crystal & space group & theory & result \\
\hline
GeNb$_{2}$Mo$_{2}$S$_{8}$ & Cmce, orthorhombic & HSE & calculated smallest direct gap 1.46 eV; calculated fundamental gap including spin–orbit effects 1.12 eV \\
LaNi$_{9}$Ge$_{4}$ & I4/mcm, tetragonal & r²SCAN & crystallographic density D$_{x}$ 8.68 g/cm3; formation energy with respect to competing phases 12 meV/atom; cohesive energy 4.77 eV/atom; density of states at the Fermi level 0.83 per eV per atom \\